HSE06 ΔSCF on r2SCAN geometries predicts that a pair made of antisite C on the Si sublattice and a Cl dopant on a C site in 4H-SiC (P63mc) (4H polytype, charge +3, on the Si site with 4 C at 1.88 to 1.89 Å and the C site with 4 Si at 1.88 to 1.90 Å, atom: Si with 3 C at 1.82 Å and 1 Cl at 2.22 Å, 2.2 Å from the defect) (remark: such values missed their lab check; the frozen core may make Si's shifts 10 to 20% too large) has a Si 2p binding energy shift with respect to the corresponding site in the pristine bulk of 2.02 eV and a Si 2p core-level binding energy shift relative to the average over Si sites in the perfect crystal of 2.00 eV.
r2SCAN ΔSCF on HSE06 geometries predicts that a Si atom (bonded to 1 P at 2.34 Å, 2 Si at 2.35 to 2.36 Å and 1 Ge at 2.45 Å; bonded to the added P; 0.8 Å into the Si0.75Ge0.25 from the interface) at a Si dangling bond (backed by two O and one Si) with P in place of the Si (charge 0; 1.5 Å into the amorphous SiO2 from the interface) in a stack of SiO2 on Si0.75Ge0.25(110) strained to Si (remark: atoms' shifts narrowly missed their lab check; one small model of the interface; the frozen core made Si's shifts 12% too large in test molecules) has a change in the same atom's Si 2p binding energy on introducing the defect of 0.08 eV.
HSE06 ΔSCF predicts that a Si atom (bonded to 3 C at 1.90 to 1.91 Å and 1 Si at 2.59 Å; 2.8 Å from the defect's centre; 0.5 Å into the 4H-SiC from the interface at the Si face (0001) of 4H-SiC) at an O vacancy with added 2 H (charge +2; 1.2 Å into the amorphous SiO2 from the interface at the Si face (0001) of 4H-SiC) in a stack of SiO2 on the basal planes of 4H-SiC (remark: atoms' shifts narrowly missed their lab check; one small model of the interface; the passivant doesn't stay bonded at the defect; the frozen core made Si's shifts 12% too large in test molecules) has a change in the same atom's Si 2p binding energy on introducing the defect of 0.63 eV.
r2SCAN ΔSCF on HSE06 geometries gives a Si atom (bonded to 4 O at 1.58 to 1.77 Å; 3.1 Å from the defect's centre; 5.5 Å into the amorphous SiO2 from the interface) at an O vacancy with added H (charge +3; 4.6 Å into the amorphous SiO2 from the interface) in a stack of amorphous SiO2 on amorphous InGaZnO4 (model 2) (remark: atoms' shifts narrowly missed their lab check; one small model of the interface; includes a wider rearrangement of the stack; atoms move off their sites; the passivant doesn't stay bonded at the defect; the frozen core made Si's shifts 12% too large in test molecules) a Si 2p XPS peak shift toward higher binding energy from the average position inside the amorphous SiO2 before the defect is introduced of 2.67 eV.